Computed values

When a 2D sheet of As2 Te3 is calculated with PBEsol+D3, the valence band maximum below the vacuum level is 4.47 eV. When C1 N1 Ta2 W2 (No. 10) is calculated with MACE-MPA-0 (machine-learned potential), the cell volume per atom is 12.9 Å^3/atom. We ran PBE on Ag1 Li1 Nd2 Sb4 (No. 115) (remark: doubtful) and found that its electronic DOS in a window of about ±0.2 eV centered on the Fermi energy is 0.868 states/eV per atom and its DOS spin polarization near EF is 54.08 %. We ran HSE06@PBE on ordered Sn₀.₅Si₀.₅O₂ (No. 20) ((001) biaxial strain, ε = +2%) and found that its computed energy gap is 4.88 eV.